Simulation summary

Task: estimate the LDA result for SnGe (#194).
Answer: density of states at the Fermi level 0.533 states/eV per atom and energy relative to the zinc blende structure 128.4 meV/atom

Task: estimate the LDA result for Ti2Fe4SnC (#123) (-3.6% biaxial strain in the (100) plane).
Answer: density of states at the Fermi level 0.147 states/eV per atom, energy relative to the unstrained cell 38.78 meV/atom and mean in-plane stress, positive in tension -17.01 GPa

Task: estimate the PBE result for NbZrCN (#123) (at 4 GPa).
Answer: density of states at the Fermi level 0.341 states/eV per atom and mean Fermi velocity 8.092 10⁵ m/s

Q: What does BLYP give for SnSi3 (#156) (on the lattice of GeSi3)?
A: The density of states at the Fermi level is 0.041 states/eV per atom.

Task: estimate the PW91 result for PtNiSi (F-43m).
Answer: density of states at the Fermi level 0.567 states/eV per atom and mean Fermi velocity 7.096 10⁵ m/s

Q: What does PBEsol give for MgCoO2 (#166)?
A: The density of states at the Fermi level is 0.682 states/eV per atom, the mean Fermi velocity is 1.436 10⁵ m/s, the spin polarisation near the Fermi level is -100 % and the largest spin moment on one atom is 2.501 μB.

Task: estimate the LDA result for TaIrAl2 (#119) (+2.4% uniaxial strain along [110]).
Answer: density of states at the Fermi level 0.578 states/eV per atom and mean Fermi velocity 3.416 10⁵ m/s

Task: estimate the PBE result for LiVSe2 (#166) (at 4 GPa).
Answer: density of states at the Fermi level 1.320 states/eV per atom, mean Fermi velocity 0.893 10⁵ m/s, spin polarisation near the Fermi level 99.96 % and largest spin moment on one atom 1.776 μB

Q: What does PBEsol give for BaSrTa2O6 (#123) (+1.6% uniaxial strain along [100]) (remark: doubtful: the k-mesh, or the interpolation on it, may be too coarse)?
A: The density of states at the Fermi level is 0.233 states/eV per atom.

Q: What does PBE give for LaYPt4Ga4 (#99) (-1% biaxial strain in the (001) plane) (remark: doubtful)?
A: The density of states at the Fermi level is 0.615 states/eV per atom.

Task: estimate the PBE result for rock-salt ZrN.
Answer: density of states at the Fermi level 0.329 states/eV per atom and mean Fermi velocity 10.37 10⁵ m/s

Q: What does optB88-vdW give for ZrNbC2 (#166) (-1.5% uniaxial strain along [0001])?
A: The density of states at the Fermi level is 0.321 states/eV per atom and the mean Fermi velocity is 6.595 10⁵ m/s.

Q: What does vdW-DF give for HgSnN2 (#187) (remark: doubtful)?
A: The density of states at the Fermi level is 0.344 states/eV per atom.

Task: estimate the PBEsol result for Au7Ag (#47) (-0.75% uniaxial strain along [001]).
Answer: density of states at the Fermi level 0.281 states/eV per atom

Q: What does PBE give for Pb2CGe (#115)?
A: The density of states at the Fermi level is 0.310 states/eV per atom and the mean Fermi velocity is 3.944 10⁵ m/s.

Q: What does LDA give for PdPtGeSi (#6) (at 7.5 GPa)?
A: The density of states at the Fermi level is 0.245 states/eV per atom.

Task: estimate the LDA result for TiTa (Cmmm) (+1% biaxial strain in the (010) plane).
Answer: density of states at the Fermi level 1.863 states/eV per atom and mean Fermi velocity 3.417 10⁵ m/s

Task: estimate the PBEsol+U result for Pr2ZnTiO6 (#225).
Answer: density of states at the Fermi level 2.082 states/eV per atom, spin polarisation near the Fermi level 100 % and largest spin moment on one atom 1.903 μB

Q: What does PBE give for Sr2RuPbO6 (#87)?
A: The density of states at the Fermi level is 0.217 states/eV per atom, the spin polarisation near the Fermi level is -52.82 % and the largest spin moment on one atom is 1.718 μB.

Task: estimate the r²SCAN+rVV10 result for RhCu (#187).
Answer: density of states at the Fermi level 0.970 states/eV per atom, mean Fermi velocity 3.786 10⁵ m/s and largest spin moment on one atom 0.527 μB

Q: What does LDA give for HfSiCSn (#156) (on the lattice of GeSiCSn)?
A: The density of states at the Fermi level is 0.628 states/eV per atom.

Task: estimate the r²SCAN result for Fe4GeSi3 (R3).
Answer: density of states at the Fermi level 0.681 states/eV per atom, spin polarisation near the Fermi level -68.96 % and largest spin moment on one atom 1.332 μB

Q: What does PBEsol give for Zr3TiSnAl3 (#6) (on the lattice of Zr3TiGaAl3) (remark: doubtful)?
A: The density of states at the Fermi level is 0.584 states/eV per atom.

Q: What does PBE give for Ti2CGe MAX phase (P63/mmc) (-1.5% uniaxial strain along [0001]) (remark: doubtful)?
A: The density of states at the Fermi level is 0.392 states/eV per atom.

Task: estimate the optB86b-vdW result for delta-HfN.
Answer: density of states at the Fermi level 0.309 states/eV per atom and mean Fermi velocity 10.83 10⁵ m/s

Q: What does r²SCAN give for HfIr2 (#227) (on the lattice of HfCo2)?
A: The density of states at the Fermi level is 0.653 states/eV per atom.

Q: What does PBE give for RuCuAl2 (P4/mmm)?
A: The density of states at the Fermi level is 0.306 states/eV per atom and the mean Fermi velocity is 6.534 10⁵ m/s.

Task: estimate the LDA result for FeCoNi (I4mm).
Answer: density of states at the Fermi level 1.322 states/eV per atom, mean Fermi velocity 2.399 10⁵ m/s, spin polarisation near the Fermi level -69.11 % and largest spin moment on one atom 2.472 μB

Task: estimate the PBEsol result for Nb3CrN4 (Imm2) (at 12 GPa).
Answer: density of states at the Fermi level 0.350 states/eV per atom

Task: estimate the PBEsol result for LaCo2As2 (I4/mmm) (+3% biaxial strain in the (001) plane).
Answer: density of states at the Fermi level 0.451 states/eV per atom, spin polarisation near the Fermi level -6.19 %, largest spin moment on one atom 0.861 μB and mean in-plane stress, positive in tension 5.556 GPa

Q: What does PBEsol give for TlInAsBr (Fmmm)?
A: The density of states at the Fermi level is 0.225 states/eV per atom.

Q: What does revPBE give for Ga2NP (#156) (+3% biaxial strain in the (0001) plane)?
A: The density of states at the Fermi level is 0.077 states/eV per atom.